compound  space group  method  result
Fe2In2O7  Fd-3m  r²SCAN+U  average QTAIM charge of Fe 2.00 e; average QTAIM charge of In 2.02 e; average QTAIM charge of O -1.15 e
Ca2AgAl6  No. 12  DFT-r2SCAN  average QTAIM charge of Ca 1.31 e; average QTAIM charge of Ag -1.78 e; average QTAIM charge of Al -0.14 e
Na4NpO2(CO3)3  Cc  r²SCAN+U  average QTAIM charge of Na 0.90 e; average QTAIM charge of Np 2.87 e; average QTAIM charge of C 2.37 e; average QTAIM charge of O -1.23 e
C6H16Cl2N4O10  No. 14  r²SCAN+rVV10  average QTAIM charge of C 0.75 e; average QTAIM charge of H 0.29 e; average QTAIM charge of O -1.09 e; average QTAIM charge of N -1.22 e; average QTAIM charge of Cl 3.31 e
ScHfRhZn  No. 99  DFT-r2SCAN  average QTAIM charge of Sc 1.52 e; average QTAIM charge of Hf 1.44 e; average QTAIM charge of Rh -1.80 e; average QTAIM charge of Zn -1.17 e
CoPa2SnO8  No. 65  r²SCAN+U  average QTAIM charge of Co 1.45 e; average QTAIM charge of Pa 3.00 e; average QTAIM charge of Sn 2.59 e; average QTAIM charge of O -1.25 e
CsYUSe5  Cmcm  r²SCAN+rVV10  average QTAIM charge of Cs 0.80 e; average QTAIM charge of Y 1.95 e; average QTAIM charge of U 1.97 e; average QTAIM charge of Se -0.94 e
PtCu7  No. 225  DFT-r2SCAN  average QTAIM charge of Pt -0.75 e; average QTAIM charge of Cu 0.11 e
MgPd8Te2  No. 2  DFT-r2SCAN  average QTAIM charge of Mg 1.60 e; average QTAIM charge of Pd -0.30 e; average QTAIM charge of Te 0.38 e
SrAg5In7  No. 44  DFT-r2SCAN  average QTAIM charge of Sr 1.35 e; average QTAIM charge of Ag -0.33 e; average QTAIM charge of In 0.04 e
AcRh3Sn2  No. 191  DFT-r2SCAN  average QTAIM charge of Ac 1.74 e; average QTAIM charge of Rh -0.81 e; average QTAIM charge of Sn 0.34 e
Nd2ZrSe5  No. 62  DFT-r2SCAN  average QTAIM charge of Nd 1.88 e; average QTAIM charge of Zr 2.04 e; average QTAIM charge of Se -1.16 e
TlBaVSe4  No. 11  r²SCAN+rVV10  average QTAIM charge of Tl 0.64 e; average QTAIM charge of Ba 1.45 e; average QTAIM charge of V 1.41 e; average QTAIM charge of Se -0.88 e
Y4ScRu5  No. 123  DFT-r2SCAN  average QTAIM charge of Y 1.49 e; average QTAIM charge of Sc 1.51 e; average QTAIM charge of Ru -1.49 e
TiV2B6  No. 191  DFT-r2SCAN  average QTAIM charge of Ti 1.52 e; average QTAIM charge of V 1.31 e; average QTAIM charge of B -0.69 e
C5H5ClN2  P21/c  r²SCAN+rVV10  average QTAIM charge of C 0.34 e; average QTAIM charge of H 0.24 e; average QTAIM charge of N -1.31 e; average QTAIM charge of Cl -0.25 e
La3IrAs  No. 63  r²SCAN+rVV10  average QTAIM charge of La 1.27 e; average QTAIM charge of Ir -2.07 e; average QTAIM charge of As -1.74 e
Li6Ni5O10  No. 2  r²SCAN+U  average QTAIM charge of Li 0.89 e; average QTAIM charge of Ni 1.40 e; average QTAIM charge of O -1.23 e
defect chalcopyrite ZnGa2Se4  -  DFT-r2SCAN  average QTAIM charge of Zn 0.82 e; average QTAIM charge of Ga 1.08 e; average QTAIM charge of Se -0.74 e
GdGaO3  No. 167  DFT-r2SCAN  average QTAIM charge of Gd 2.16 e; average QTAIM charge of Ga 2.01 e; average QTAIM charge of O -1.39 e
La4FeAu  No. 15  DFT-r2SCAN  average QTAIM charge of La 0.83 e; average QTAIM charge of Fe -1.39 e; average QTAIM charge of Au -1.92 e
Ni3PtSi4  No. 6  DFT-r2SCAN  average QTAIM charge of Ni -0.41 e; average QTAIM charge of Pt -1.51 e; average QTAIM charge of Si 0.69 e
DyCdInCl6  No. 163  r²SCAN+rVV10  average QTAIM charge of Dy 2.13 e; average QTAIM charge of Cd 1.23 e; average QTAIM charge of In 0.85 e; average QTAIM charge of Cl -0.70 e
Sr2Cu16Zn  No. 160  DFT-r2SCAN  average QTAIM charge of Sr 1.35 e; average QTAIM charge of Cu -0.18 e; average QTAIM charge of Zn 0.21 e